First-principles data

a-SiO₂ with a surface OH coverage of 4.1 per nm², reaction O-[C3H9Si]* + Ru(acac)3 → O-Ru(acac)2* + [C3H9Si]acac (Ru(acac)3 = tris(acetylacetonato)ruthenium) at a full inhibitor layer of (dimethylamino)trimethylsilane (bound by SiMe3(NMe2) + H* → SiC3H9* + C2H7N; 2.8 per nm²), less one molecule per cell,, 1.45 nm² cell | optB88-vdW//r2SCAN+rVV10 (remark: not checked against measurements; a higher saddle may lie on the way; crowded by its periodic images; one patch of a glass that a learned potential made; the slab has a lower form) | activation barrier from the adsorbed state: 3.35 eV
otherwise H-covered Si(001)-2×1, reaction SiH2CH3* + H* → SiH2* + CH4(g) (elimination from an adsorbed fragment; the group's CH3 leaves with the other site's H) at the two atoms of one dimer (Si-SiH2CH3 and Si-H), 2.36 nm² cell | r2SCAN+rVV10 (remark: not checked against measurements; may be too high, as the path was followed without spin) | activation barrier: 2.87 eV